crystal, symmetry, functional, remark, result
monoclinic PdAlTe4, C2/m, DFT-PBEsol, -, N(E) within ~0.2 eV of E_F 0.470 states/eV per atom; modulus of rigidity (Hill average) 20.61 GPa; isotropic Young's modulus in the Voigt–Reuss–Hill (VRH) scheme 55.44 GPa; ν (Hill average) 0.345; longitudinal sound velocity v_l (polycrystalline) 3.499 km/s; polycrystalline transverse sound velocity 1.702 km/s
Ta2NbCo6Ga3, Immm, DFT-PBEsol, -, enthalpy of formation -0.37 eV per atom
rhombohedral ordered Cd0.4Zn0.6S0.4Se0.6, R3m, DFT (LDA), -, calculated band gap 0.77 eV
tetragonal Ga5NAs4, I-4m2, DFT (r2SCAN), -, enthalpy of formation -0.31 eV per atom
hexagonal BaPdO3, P6322, r2SCAN+D3(BJ), doubtful, m_e* 1.99 mₑ
NiZn8, I4/mmm, r2SCAN+rVV10, -, atomic volume 13.1 Å³ per atom
MgPtPdGe, Pmmm, hybrid DFT (HSE06), -, calculated band gap 0.00 eV
tetragonal Ti2Pt3, I4/mmm, DFT (LDA), -, N(E) within ~0.2 eV of E_F 0.932 states/eV per atom